Computed values

hydroxylated α-Al2O3(0001), with 15.3 bridging OH per nm², surface O atom (bonded to 2 Al, and to Si of the adsorbate; accepting an H bond from O; 0.1 Å above the adsorbate-free surface's top heavy atom) beside the adsorbed product of the step O-H* + Si(OEt)4 → O-Si(OEt)3* + EtOH, coverage 0.73 per nm²; PBEsol ΔSCF on r²SCAN+rVV10 geometries (remark: its lab check passed, but had no case like this; the product may have lower forms); BE(O 1s) relative to E<sub>vac</sub> of the surface prior to adsorption (single-line experimental calibration): 535.49 eV; O 1s relative binding energy (substrate line set to zero): 1.15 eV